Calculated properties

Task: estimate the PBE0-D3(BJ) result for gaseous HfCl4(NCMe) (NCMe: acetonitrile).
Answer: total dipole moment 9.07 D, orbital energy of the HOMO -8.56 eV, computed frontier orbital energy gap 6.74 eV, zero-point vibrational energy 135.8 kJ/mol, standard molar entropy at 298 K 476 J/(mol K) and ω of the strongest IR band (harmonic) 371 cm⁻¹

Task: estimate the rev-vdW-DF2 result for the reaction CH4* → CH3* + H* on Al/Co-terminated CoAl(110) (remark: not checked against measurements).
Answer: ΔE_r (each adsorbed species calculated separately) -0.46 eV

Q: What does scalar-relativistic r2SCAN give for a two-atom system of uncharged Sr and Sn in free space (best candidate found for the electronic ground state)?
A: The energy of the second-lowest electron configuration found relative to the lowest at r = 0.3 Å is 0.41 eV, the energy of the second-lowest electron configuration found relative to the lowest at r = 0.35 Å is 0.42 eV, the energy of the second-lowest electron configuration found relative to the lowest at r = 0.4 Å is 0.47 eV, the energy of the second-lowest electron configuration found relative to the lowest at r = 0.45 Å is 0.05 eV, the energy of the second-lowest electron configuration found relative to the lowest at r = 0.5 Å is 0.35 eV and the energy of the second-lowest electron configuration found relative to the lowest at r = 0.7 Å is 0.09 eV.

Task: estimate the PBE0-D3(BJ)//ωB97X-D3(BJ) result for the dissociative (e,2e) reaction of gas-phase Re(O)H leading to neutral ReH and the O⁺ ion (remark: not checked against measurements; includes a large, rough spin-orbit shift; a ground state's spin is unsure).
Answer: thermochemical reaction threshold ΔE(0 K) 20.15 eV

Q: What does scalar-relativistic Hartree-Fock give for a two-atom system of uncharged N and Nb in free space (lowest-energy state found, zero impact parameter, as a function of c.m. collision energy) (remark: not checked against measurements)?
A: The closest-approach distance at 1000 eV is 0.4184 angstrom and the closest-approach distance at 3000 eV is 0.2706 angstrom.

Task: estimate the a collision-limit estimate on PBE0-D3(BJ) result for the gas-phase reaction Cr(CO)5(NMe3) → Cr(CO)4(NMe3) + CO (remark: not checked against measurements).
Answer: log10(k∞,max/s⁻¹) at 200 °C 2.6, log10(k∞,max/s⁻¹) at 300 °C 5.5 and log10(k∞,max/s⁻¹) at 400 °C 7.5

Task: estimate the transition-state theory on optB88-vdW//r2SCAN+rVV10 result for the reaction F* + RuO4 → RuO4F* (bound by one of its O in the place of that F) on amorphous Si₃N₄ with 4.3 × 10¹⁴ F/cm² and 4.3 × 10¹⁴ NH/cm² (1.16 nm² slab cell, gas phase at 10 Pa) (remark: r2SCAN+rVV10 missed its lab check on sticking probabilities; a higher saddle may lie on the way; its edge-sharing tetrahedra may be unusually reactive; one patch of a glass that a learned potential made; the slab has a lower form; with estimated vibrations).
Answer: log k (base 10, k in s⁻¹) for the surface reaction from the adsorbed state at 250 °C -2.8

Task: estimate the transition-state theory on rev-vdW-DF2//r2SCAN+rVV10 result for the reaction C4H10N* + H2O → BuNH2 + OH* at a full inhibitor layer of butylamine (bound by BuNH2 + OH* → C4H10N* + H2O; 4.2 per nm²) on amorphous HfO2 with 6.7 OH per nm² (1.19 nm² cell, gas at 10 Pa) (remark: r2SCAN+rVV10 missed its lab check on layers' densities and losses; a higher saddle may lie on the way; a lower path may exist; an unconfirmed saddle; one patch of a glass that a learned potential made; with estimated vibrations).
Answer: activation energy for reaction out of the adsorbed state from the Arrhenius equation at 250 °C 1.03 eV, log k (base 10, k in s⁻¹) for the surface reaction from the adsorbed state at 250 °C 5.8, log10(k_rev/s⁻¹) at 250 °C 7.6 and log10 of the reaction probability at 250 °C -4.5

Task: estimate the r2SCAN+rVV10//rev-vdW-DF2 result for SiBrI* dissociation to SiBr* + I* over Si-terminated HfSi(210) (lattice constants b < c < a) (remark: the same calculation in rev-vdW-DF2 missed its lab check).
Answer: activation energy from the adsorbed reactant 0.18 eV

Task: estimate the r2SCAN+rVV10 result for the reaction O-H* + O-Ru(C5H5)* → (O)2Ru* + CpH (later ligand exchange; following O-H* + RuCp2 → O-Ru(C5H5)* + CpH; the grafted Ru is bonded to one O and one OH of the surface) on amorphous SiO₂ surface bearing 4.1 OH groups per nm² (surface cell area 1.45 nm²) (remark: not checked against measurements; one patch of a glass that a learned potential made).
Answer: ΔE_r at the best site identified, products at infinite separation 3.42 eV

Task: estimate the B3LYP-D4/C-PCM result for aqueous-phase Sn–O bond scission by HF + H₃O⁺ in the SnO₂ model cluster Sn(OH)₂F-OSn(OH)₃ (extra explicit H2O: 3, etchant: 1 mol/L, preassociated, pathway: metal binds incoming ligand first) (remark: this method missed its lab check; the metal has fewer neighbors than in many solids, so may react far more easily than its film; the metal may hold too few waters; ωB97M-V's barriers on metals are below measured ones; forms with a further bridge, which can be much lower, were left out).
Answer: Gibbs free energy rise ΔG (25 °C, between the two barrier-defining points of ωB97M-V) 63.5 kJ/mol

Task: estimate the harmonic transition-state theory on r2SCAN+rVV10//rev-vdW-DF2 result for the reaction SiIOH* → SiOH* + I* on Si-terminated tetragonal MoSi2(112) (remark: the same calculation in rev-vdW-DF2 missed its lab check on barriers).
Answer: log10 k_fwd (s⁻¹) at 200 °C 11.1, log10 k_fwd (s⁻¹) at 300 °C 11.4 and log10 k_fwd (s⁻¹) at 400 °C 11.5

Task: estimate the r2SCAN result for an O atom (bonded to 1 Ga and 2 Zn; 3.83 Å from the defect) at interstitial H (charge -1; as a hydroxyl; nearest metals Zn at 2.4 Å, Zn at 2.4 Å, Zn at 2.6 Å, Zn at 2.7 Å and In at 2.7 Å) in a-In–Ga–Zn–O with cation ratio In:Ga:Zn = 1:3:6 (remark: not checked against measurements; a learned potential made the glass; it may ionize in a larger cell; metals trap two of the electrons, and in HSE06 such forms are almost never as stable as charge +1; without the cell's charged background, about 0.2 eV higher per unit of positive charge; with the core hole its sign may differ).
Answer: initial-state O 1s binding energy relative to the average for oxygen in the defect-free film -0.31 eV and O 1s binding energy shift without final-state effects, relative to the same atom in the absence of the defect 0.04 eV

Task: estimate the transition-state theory on optB88-vdW//r2SCAN+rVV10 result for the reaction O-[C3H9Si]* + Mo(NtBu)2(NMe2)2 → O-Mo(NtBu)2(NMe2)* + [C3H9Si]NMe2 (Mo(NtBu)2(NMe2)2 = bis(tert-butylimido)bis(dimethylamido)molybdenum) at a full inhibitor layer of (dimethylamino)trimethylsilane (bound by SiMe3(NMe2) + H* → SiC3H9* + C2H7N; 2.7 per nm²), less one molecule per cell, on a-Al₂O₃ with an OH site density of 7.2 sites/nm² (1.11 nm² slab cell, gas phase at 10 Pa) (remark: not checked against measurements; crowded by its periodic images; one patch of a glass that a learned potential made; the slab has a lower form; with estimated vibrations).
Answer: log k (base 10, k in s⁻¹) for the surface reaction from the adsorbed state at 250 °C -6.8

Q: What does ωB97M-V/SMD//B3LYP-D4 give for the SiH(GeH₃)(SiH₃)-GeH₃ + HO₂⁻ reaction in aqueous solution (Si–Ge bond oxidation, SiGe cluster model) (explicit solvation by 3 extra waters, 1 molar etchant, oxidation in more than one elementary step) (remark: this method missed its lab check; ωB97M-V's barriers for Ge and SiGe are far above those from measured etch rates)?
A: The free energy of activation ΔG_act (25 °C, max. rise from reactants or any prior minimum) is 52.7 kJ/mol, the lg(k/s⁻¹) per bond from Eyring theory at 25 °C and c(etchant) = 1 mol/L is 3.6 and the decimal logarithm of the second-order Eyring rate coefficient per bond in dm³ mol⁻¹ s⁻¹ at 25 °C and infinite dilution is 3.6.

Q: What does r2SCAN on PBEsol geometries give for randomly placed Al atoms on Ti sites in TiAl (P4/mmm) (11.8 per 100 lattice sites, or 24% of the Ti sites)?
A: The approximate percentage of the projected density of states at E_F on Ti atoms is 94 % and the approximate percentage of the projected density of states at E_F on Al atoms is 6 %.

Q: What does rev-vdW-DF2 on r2SCAN+rVV10 geometries give for one Re atom on free-standing graphene with a six-atom hole (one ring) (remark: the same calculation in r2SCAN+rVV10 missed its lab check; a second code binds it more weakly)?
A: The E_sheet + E_free atom − E_sheet+atom at the most stable site is 9.14 eV.

Q: What does rev-vdW-DF2 give for atomic Br adsorbed on Si-terminated Mo5Si3(110)?
A: The nearest surface Mo distance from adsorbate Br is 2.63 angstrom.

Q: What does PBE0-D3(BJ)//ωB97X-D3(BJ) give for gaseous TiOI (name: iodooxotitanium) (remark: not checked against measurements; not a one-electron transition, so may not be a spectrum's first strong band; probably a little low, as the bonds to iodine come out too short)?
A: The E(neutral) − E(anion) with both at the neutral equilibrium geometry is 1.51 eV.

Task: estimate the HSE06 ΔSCF result for an O atom (bonded to 1 Si at 1.61 Å and 1 Zr at 1.95 Å with an angle of 159°; 0.1 Å into the amorphous Hf0.5Zr0.5O2 from the interface) in a stack of bilayer of a-Hf₀.₅Zr₀.₅O₂ on top of a-SiO₂ (remark: atoms' shifts narrowly missed their lab check; one small model of the interface).
Answer: E_B − ⟨E_B⟩ for O 1s (average taken inside the amorphous Hf₀.₅Zr₀.₅O₂) 0.07 eV

Q: What does r2SCAN-D4//ωB97X-D3(BJ) give for gaseous BH2(CF3) (name: (trifluoromethyl)borane) (remark: this method's mean absolute error is over its lab check's limit)?
A: The IE_v is 12.39 eV.

Task: estimate the ωB97M-V//ωB97X-D3(BJ) result for the TiCl₄⁻ + AsH₃⁺ ion-pair channel of gas-phase TiCl₄(AsH₃) under electron impact (remark: not checked against measurements; far from the other functionals).
Answer: thermochemical reaction threshold ΔE(0 K) 6.62 eV

Q: What does r2SCAN give for a Zn atom (bonded to 3 O and 1 H; to 4 O without the defect; 1.72 Å from the defect) at an O vacancy holding one H (charge +1; as H on metal; the missing O was bonded to 1 In and 3 Zn; nearest metals Zn at 2.0 Å, Zn at 2.0 Å, In at 2.4 Å, Zn at 2.4 Å and Zn at 3.2 Å) in amorphous In-Zn mixed oxide with a molar In-to-Zn ratio of 1:3 (remark: not checked against measurements; a learned potential made the glass; without the cell's charged background, about 0.2 eV higher per unit of positive charge; with the core hole its sign may differ)?
A: The initial-state Zn 1s binding energy relative to the average for zinc in the defect-free film is 0.41 eV and the Zn 1s binding energy shift without final-state effects, relative to the same atom in the absence of the defect is 0.56 eV.

Q: What does harmonic transition-state theory on optB88-vdW//rev-vdW-DF2 give for SiI₂(a) → SiI(a) + I(a) on Si-terminated C54-TiSi₂(111) with 17.6 atoms/nm² of predeposited Si (1.36 nm² surface supercell) (remark: the same calculation in rev-vdW-DF2 missed its lab check on clean surfaces' barriers; the surface itself rearranges; the layer rearranges into a lower form than its reference; the layer has a lower arrangement that the search missed; the search may have missed a lower arrangement of the layer)?
A: The log10 k_fwd (s⁻¹) at 200 °C is 6.0, the log10 k_fwd (s⁻¹) at 300 °C is 7.2, the log10 k_fwd (s⁻¹) at 400 °C is 8.1 and the log10 of the backward rate constant in site⁻¹ s⁻¹ at 300 °C and unit coverages is 2.2.

Task: estimate the r2SCAN+rVV10 result for tetragonal (P42/nmc) Hf0.5Zr0.5O2 with La on 12.5% of the cation sites, Si on 6.25% of the cation sites and compensating vacancies on 3.12% of the O sites (stress-free, one quasi-random Hf13Zr13La4Si2O62 cell) (remark: this method missed its lab check; the tetragonal cell is distorted, and is tetragonal only on average).
Answer: relative energy with respect to the ferroelectric Pca2_1 phase -48.7 meV per formula unit

Task: estimate the LAK on r2SCAN geometries result for an O atom (bonded to 3 In; 3.30 Å from the defect) at interstitial H (charge +1; as a hydroxyl; nearest metals Ga at 2.5 Å, Ga at 2.5 Å, In at 2.7 Å, In at 2.7 Å and In at 3.0 Å) in amorphous InGaZnO4 (cooled at 3 K/ps) (remark: such values missed their lab check; a learned potential made the glass).
Answer: ¹⁷O quadrupolar coupling constant C_Q 4.38 MHz

Q: What does r2SCAN+rVV10//rev-vdW-DF2 give for the reaction MoH2Cp2* → MoHCp2* + H* on Mo(110) precovered with 1.7 (Cp) per nm² (1.75 nm² surface supercell) (remark: the same calculation in rev-vdW-DF2 missed its lab check on clean surfaces' barriers; the clean surface's value is doubtful)?
A: The change in transition-state energy from the clean surface, with both energies relative to the gas is 0.45 eV.

Q: What does r2SCAN give for a Ga atom (bonded to 4 O at 1.81 to 1.88 Å) in amorphous Ga-Zn mixed oxide with a molar Ga-to-Zn ratio of 2:1 (defect-free quenched configuration #2) (remark: such values missed their lab check; a learned potential made the glass)?
A: The ⁷¹Ga quadrupole coupling C_Q (eQV_zz/h) is -14.6 MHz and the quadrupolar asymmetry is 0.14.

Task: estimate the DD-RSH-CAM result for Gd replacing Hf in ordered Hf₀.₅Zr₀.₅O₂ (Cmmm).
Answer: nearest-neighbor Gd-O distance (charge state +1) 2.14 angstrom, Δr(Gd) from the lattice site, q = +1 0.47 angstrom, nearest-neighbor Gd-O distance (charge state 0) 2.19 angstrom, Δr(Gd) from the lattice site, q = 0 0.19 angstrom, nearest-neighbor Gd-O distance (charge state -1) 2.24 angstrom and Δr(Gd) from the lattice site, q = -1 0.01 angstrom

Q: What does r2SCAN+rVV10 give for one Pd atom on defect-free freestanding single-layer 1T-PtSe₂ (saddle-point geometry for through-sheet diffusion)?
A: The distance from the sheet's mid-plane is 0.31 angstrom, the Bader effective charge of Pd, positive for electron loss is 0.15 e, the Pd magnetic moment (Hirshfeld) is 0.00 Bohr magnetons, the net spin magnetization is 0 Bohr magnetons, the shortest Pd–Se distance d_min is 2.35 angstrom and the shortest Pd–Pt distance d_min is 2.61 angstrom.

Q: What does r2SCAN give for the CTB on (111) in cadmium telluride (F4̄3m) (rotational twin)?
A: The dilatation normal to the fault plane is 0.011 angstrom and the −eΔφ across the fault, going toward the cation face (φ = electrostatic potential) is 0.008 eV.

Task: estimate the PBEsol result for AlN (wurtzite), Yb content 8.33% of cation sites (stress-free, Al₄₄Yb₄N₄₈ SQS supercell, one configuration, monodomain) (remark: not checked against measurements).
Answer: piezoelectric stress constant e33 1.79 C/m2, piezoelectric stress constant e31 -0.69 C/m2, piezoelectric stress constant e15 -0.34 C/m2 and effective thin-film piezoelectric coefficient e31,f -1.37 C/m2